Formula & Space group & System & Method & Remark & Result \\
\hline
sinoite (Si$_{2}$N$_{2}$O) & - & N-on-O antisite neighboring H at an interstitial site (N$_\text{O}$–H$_\text{i}$), charge +1, spin 1/2, about Cs symmetry, nucleus: N with 3 Si at 1.70 to 1.74 Å, 2.74 Å from the atom with the most spin, mean of 2 alike & r2SCAN on HSE06 geometries & - & quadrupole coupling eQVzz/h of ¹⁴N -1.64 MHz; net spin on the atom (in its Voronoi cell) 0.057 electrons \\
AlN & - & Al-on-N antisite (Al$_\text{N}$), charge -1, spin 1/2, about Cs symmetry, nucleus: N with 4 Al at 1.86 to 1.91 Å, 3.15 Å from the atom with the most spin, mean of 2 alike & PBEsol on HSE06 geometries & the sign means little, as η is near 1 & quadrupole coupling eQVzz/h of ¹⁴N 0.38 MHz \\
β-Si$_{3}$N$_{4}$ & #176 & Al-for-Si substitution neighboring O at an interstitial site (Al$_\text{Si}$–O$_\text{i}$), charge +1, spin 1, about C1 symmetry, nucleus: N with 2 Si at 1.73 to 1.75 Å and 1 Al at 1.83 Å, 3.0 Å from the atom with the most spin & r2SCAN on HSE06 geometries & the sign means little, as η is near 1 & quadrupole coupling eQVzz/h of ¹⁴N 1.47 MHz \\
GaN & - & Fe-for-Ga substitution neighboring H at an interstitial site (Fe$_\text{Ga}$–H$_\text{i}$), charge +1, spin 5/2, about C3v symmetry, nucleus: N with 4 Ga at 2.01 to 2.08 Å and 1 Fe at 2.21 Å, 2.21 Å from the atom with the most spin & r2SCAN on HSE06 geometries & - & quadrupole coupling eQVzz/h of ¹⁴N 0.77 MHz; net spin on the atom (in its Voronoi cell) 0.149 electrons \\
InGaZnO4 & P2/m & interstitial N, Ga and Zn ordered in rows, charge +1, spin 1, about Cs symmetry, nucleus: N with 1 O at 1.24 Å and 2 In at 2.26 Å, part of the defect and with the most spin & r2SCAN on HSE06 geometries & this charge is never the stable one & quadrupole coupling eQVzz/h of ¹⁴N 1.78 MHz; net spin on the atom (in its Voronoi cell) 1.169 electrons \\
rutile SnO2 & P42/mnm & N on O's site, charge +3, spin 1, about C1 symmetry, nucleus: N with 1 O at 1.27 Å and 1 Sn at 2.22 Å, part of the defect and with the most spin & r2SCAN on HSE06 geometries & this charge is never the stable one & quadrupole coupling eQVzz/h of ¹⁴N 2.18 MHz; net spin on the atom (in its Voronoi cell) 1.220 electrons \\
ferroelectric orthorhombic HfO$_{2}$ & - & N-for-O substitution neighboring the O vacancy (N$_\text{O}$–V$_\text{O}$), charge 0, spin 1/2, on the O site with 3 Hf at a mean 2.10 Å and the O site with 4 Hf at a mean 2.18 Å, about C1 symmetry, nucleus: N with 4 Hf at 2.07 to 2.21 Å, part of the defect, 4.47 Å from the atom with the most spin & PBEsol on HSE06 geometries & the electron may be partly the host's own; the sign means little, as η is near 1 & quadrupole coupling eQVzz/h of ¹⁴N -0.72 MHz \\
Si & - & substitutional As neighboring N at an interstitial site (As$_\text{Si}$–N$_\text{i}$), charge +1, spin 1/2, about C1 symmetry, nucleus: N with 3 Si at 1.74 to 1.79 Å, part of the defect, 1.74 Å from the atom with the most spin & r2SCAN on HSE06 geometries & this charge is never the stable one & quadrupole coupling eQVzz/h of ¹⁴N -2.33 MHz; net spin on the atom (in its Voronoi cell) 0.024 electrons \\
alpha-quartz SiO$_{2}$ & - & N-for-O substitution neighboring a P-for-Si substitution (N$_\text{O}$–P$_\text{Si}$), charge +1, spin 1/2, about C1 symmetry, nucleus: N with 1 P at 1.62 Å and 1 Si at 1.75 Å, part of the defect and with the most spin & DD-PBE0 on HSE06 geometries & the sign means little, as η is near 1 & quadrupole coupling eQVzz/h of ¹⁴N 5.36 MHz \\
cubic BN & #216 & H at an interstitial site (H$_\text{i}$), charge 0, spin 1/2, about C3v symmetry, nucleus: N with 4 B at 1.55 to 1.56 Å, 3.66 Å from the atom with the most spin, mean of 3 alike & r2SCAN on HSE06 geometries & - & quadrupole coupling eQVzz/h of ¹⁴N -0.23 MHz; net spin on the atom (in its Voronoi cell) 0.010 electrons \\
GaAs & - & N-for-As substitution neighboring the Ga vacancy (N$_\text{As}$–V$_\text{Ga}$), charge -2, spin 1/2, about C1 symmetry, nucleus: N with 3 Ga at 1.92 Å, part of the defect, 4.27 Å from the atom with the most spin & r2SCAN on HSE06 geometries & - & quadrupole coupling eQVzz/h of ¹⁴N -3.49 MHz; net spin on the atom (in its Voronoi cell) 0.004 electrons \\
HfSiO4 & I41/amd & N on O's site next to a vacancy of O, charge 0, spin 1/2, about Cs symmetry, nucleus: N with 1 Si at 1.63 Å and 2 Hf at 2.11 Å, part of the defect, 1.63 Å from the atom with the most spin & r2SCAN on HSE06 geometries & this charge is never the stable one & quadrupole coupling eQVzz/h of ¹⁴N 1.17 MHz; net spin on the atom (in its Voronoi cell) 0.116 electrons \\
α-Al$_{2}$O$_{3}$ & #167 & N at an interstitial site (N$_\text{i}$), charge +2, spin 1/2, about C1 symmetry, nucleus: N with 2 O at 1.33 to 1.37 Å and 1 Al at 1.92 Å, part of the defect and with the most spin & r2SCAN on HSE06 geometries & a lower, rearranged state exists & quadrupole coupling eQVzz/h of ¹⁴N 5.35 MHz; net spin on the atom (in its Voronoi cell) 0.663 electrons \\